DFT results

crystal; system; functional; remark; result
gas-phase conversion of Ga(C2H5)(NH2)2 to Ga(NH2)3 via protonolysis by NH3 with release of C2H6; -; transition-state theory with Eckart tunneling on PW6B95-D3(BJ)//ωB97X-D3(BJ); the same calculation in ωB97M-V missed its lab check on rates; "base-10 logarithm of the limiting high-pressure rate constant k∞ in cm³ molecule⁻¹ s⁻¹ at 100 °C -28.6; base-10 logarithm of the limiting high-pressure rate constant k∞ in cm³ molecule⁻¹ s⁻¹ at 200 °C -25.6; base-10 logarithm of the limiting high-pressure rate constant k∞ in cm³ molecule⁻¹ s⁻¹ at 300 °C -23.6; base-10 logarithm of the limiting high-pressure rate constant k∞ in cm³ molecule⁻¹ s⁻¹ at 400 °C -22.1"
indium gallium oxide (amorphous, 1 In per 1 Ga); "In atom (bonded to 5 O; 3.81 Å from the defect) at an O vacancy (charge +2; the missing O was bonded to 3 Ga; nearest metals Ga at 2.2 Å, Ga at 2.2 Å, Ga at 2.8 Å, Ga at 2.9 Å and Ga at 3.5 Å)"; r²SCAN; "such values missed their lab check, which had only other elements; a learned potential made the glass; the sign means little, as η is near 1"; "¹¹⁵In quadrupolar coupling constant C_Q 228 MHz; quadrupole asymmetry parameter η 0.94"
amorphous-phase GeS2; reaction S-S + H2 → S-H + H-S of one molecule with one S-S bond, at the bond with the lowest transition state found; r2SCAN+rVV10; "barely checked against measurements; a learned potential made the glass; probably about 0.2 eV too low, to judge by coupled cluster on molecules"; activation energy Ea from the lowest-energy pre-reaction state at the bond 2.11 eV
bare wurtzite ZnO(10-10); reaction H2O → OH* + H* (dissociative adsorption), 1.34 nm² cell; r2SCAN+rVV10; -; change in the supercell dipole normal to the surface (positive outward), products adsorbed vs. before the step 0.17 e Å